Computed values

calcium thorium zirconium nitride Ca3ThZr2N6 [C2/m]
functional: r2SCAN
first-neighbor distance r(Zr–N): 2.29 Å
first-neighbor distance r(Th–N): 2.42 Å
first-neighbor distance r(Ca–N): 2.44 Å